GaAlAg2Te4 [I-4, #82] by DFT-LDA (remark: doubtful: it includes the strain energy of another functional's geometry) → formation energy referenced to the I-42d phases of AgAlTe2 and AgGaTe2 1.093 meV atom⁻¹